DFT results

unsupported 5-cation-layer (111) slab cleaved from ferroelectric o-HfO2 (Pca21), c as the polar axis, uptake of 2 H2O per surface in a 45 Å² cell
functional: PBEsol on r2SCAN+rVV10 geometries
remark: the same calculation in r2SCAN+rVV10 missed its lab check; includes the effect of the field from its faces' net charge
energy change from the bare film (per H2O taken up, negative if favorable): -1.388 eV

unsupported 12-cation-layer (001) slab cleaved from ferroelectric o-Hf0.5Zr0.5O2 (Pca21), 1 × (F⁻ adsorbate on the positive side, substitutional F at an O site on the negative side) per 26 Å² cell, Hf and Zr occupying alternate planes, polar along c
functional: PBEsol on r2SCAN+rVV10 geometries
remark: not checked against measurements; rough, as the bare film leaves this phase
energy change from the bare film (per pair of charges put on the faces, taking up HF and giving off H2O, negative if favorable): -2.068 eV

unsupported 2-cation-layer (001) slab cleaved from ferroelectric o-ZrO2 (Pca21), polar along c, 1 F⁻_ads (positive face) and 1 F_O (negative face) per 27 Å² surface cell, polarity labels refer to the as-cut slab
functional: LDA on r2SCAN+rVV10 geometries
remark: not checked against measurements; the film left that phase as it relaxed, and what it became depends on the search; rough, as the bare film leaves this phase
energy change from the bare film (per pair of charges put on the faces, taking up HF and giving off H2O, negative if favorable): -2.179 eV